We ran scalar-relativistic r²SCAN on an isolated Zn⁰–Zr⁰ atom pair (lowest electronic state found, classical scattering by the repulsive part of the potential, Zr striking Zn at rest, by laboratory energy) (remark: not checked against measurements) and found that its nuclear stopping cross section per target atom at a projectile energy of 240 eV is 477 eV Å², its nuclear stopping cross section per target atom at a projectile energy of 719 eV is 878 eV Å², its nuclear stopping cross section per target atom at a projectile energy of 2395 eV is 1630 eV Å² and its nuclear stopping cross section per target atom at a projectile energy of 7186 eV is 2610 eV Å².

When the reaction Si-H + HCl → Si-Cl + H2 of one molecule with one Si-H bond in amorphous SiCN:H with a hydrogen content of 39 at.% (simulation cell Si36N22C28H54) (at the bond with the lowest transition state found) is calculated with r²SCAN on r²SCAN+rVV10 geometries (remark: barely checked against measurements; the glass is a bond-switching model; probably about 0.2 eV too low, to judge by coupled cluster on molecules), the ΔE‡ relative to the molecule's lowest minimum beside the bond is 0.28 eV.

When the gas-phase reaction NH2I → NH2 + I is calculated with a collision-limit estimate on ωB97M-V//PBE0-D3(BJ) (remark: not checked against measurements), the log₁₀ of the upper-bound high-pressure-limit rate coefficient in s⁻¹ at 200 °C is -3.1, the log₁₀ of the upper-bound high-pressure-limit rate coefficient in s⁻¹ at 300 °C is 0.3 and the log₁₀ of the upper-bound high-pressure-limit rate coefficient in s⁻¹ at 400 °C is 2.6.

We ran transition-state theory on optB88-vdW//r²SCAN+rVV10 on the reaction Hf(NMe2)4 → C8H23HfN4* + H* (by C-H scission, on the surface's metal atoms; Hf(NMe2)4 = tetrakis(dimethylamido)hafnium) on Mo(110), with half a layer of O in threefold hollows (2×1) (1.12 nm² cell, gas at 10 Pa) (remark: r2SCAN+rVV10 missed its lab check on sticking probabilities; a lower path may exist; assumes that the H is carried off; crowded by its periodic images; other bonds change too; the adsorbed molecule has a nearly broken bond; with estimated vibrations) and found that its log10 of the net rate per site in s⁻¹ at 150 °C, for this reaction in the absence of competing ones is 2.8, its log10 of the net rate per site in s⁻¹ at 250 °C, for this reaction in the absence of competing ones is 4.0, its log10 of the net rate per site in s⁻¹ at 350 °C, for this reaction in the absence of competing ones is 4.0 and its log10 of the net rate per site in s⁻¹ at 450 °C, for this reaction in the absence of competing ones is 4.0.

When the aqueous conversion of [Ni(NH3)2(OH)(H2O)3]⁺ (octahedral, triplet) to [Ni(NH3)2(OH)(H2O)]⁺ (square planar, singlet) (balanced by liquid water) is calculated with LC-ωPBE-D3(BJ)/SMD//B3LYP-D4 with no outer waters (remark: not checked against measurements), the ΔG°(25 °C) is 18.6 kJ/mol.

When an arsenic-for-gallium substitution (As(Ga)) in alpha-Ga2O3 (charge +2, no free-carrier scattering, 1e20 defects/cm³) is calculated with PBEsol (partly with r²SCAN force constants) + T-matrix and Boltzmann transport (remark: the same calculation in r2SCAN missed its lab check on dopants that give free carriers; the defect's scattering is probably a little low), the mean phonon scattering rate at 1.5 THz due solely to defect-induced IFC changes is 0.51 ns⁻¹, the mean phonon scattering rate at 2 THz due solely to defect-induced IFC changes is 2.1 ns⁻¹, the mean phonon scattering rate at 3 THz due solely to defect-induced IFC changes is 24 ns⁻¹, the mean phonon scattering rate at 4 THz due solely to defect-induced IFC changes is 55 ns⁻¹, the mean phonon scattering rate at 6 THz due solely to defect-induced IFC changes is 54 ns⁻¹ and the mean phonon scattering rate at 8 THz due solely to defect-induced IFC changes is 88 ns⁻¹.

When gaseous CuCl(CO) (name: carbonylchlorocopper) is calculated with ωB97X-D3(BJ), the Hirshfeld atomic charge of Cu is 0.38 e, the Hirshfeld atomic charge of Cl is -0.43 e and the Hirshfeld fragment charge of CO is 0.05 e.

When HfCp2Cl2 adsorbed on amorphous Si2N2O with 1.7 NH2, 3.4 OH and 3.4 NH per nm² (coverage 0.85 per nm², intact) is calculated with HSE06-D3//r²SCAN+rVV10 (remark: not checked against measurements; one small patch, and a learned potential made the glass; the surface is metastable, as it has a lower form), the adsorption energy (negative if bound) is -1.09 eV.

We ran HISS on an antimony-for-nitrogen substitution (Sb(N)) in beta-Si3N4 (on the N site with 3 Si neighbours at a mean 1.74 Å, net spin 0 μB at charge +2 and 1 μB at charge +1, in a metastable form at charge +2) (remark: it has rearranged away from the named sites; one charge is never the lowest (negative U); this method missed its lab check) and found that its (+/2+) level relative to the valence band maximum is 2.38 eV and its (+/2+) level's depth below the conduction band minimum is 4.25 eV.

We ran RPBE//rev-vdW-DF2 on CH3NH(ads) → CH3(ads) + NH(ads) on γ-TiAl(110) with Al termination (remark: not checked against measurements) and found that its ΔE_r (each adsorbed species calculated separately) is -0.33 eV.

We ran RPBE//rev-vdW-DF2 on Al(N(CH3)2)3* + TiF4* → Al(N(CH3)2)3F* + TiF3* on the Al-terminated Al3Ti(110) surface (remark: only an estimate, as no saddle converged) and found that its activation energy relative to the separately adsorbed reactants is 1.38 eV.

When vacancy-mediated migration of titanium in cubic ZrN (space group #225) (on Zr's site, paired with a vacancy of Zr) is calculated with r2SCAN meta-GGA, the net atomic charge of Ti from Bader analysis, lowest-energy state is 1.77 e, the m_Ti, lowest-energy state is 0.0 μ_B, the relaxation volume in the lowest-energy state is -7.6 Å3 and the d_min(Ti-N) in the lowest-energy configuration is 2.19 angstrom.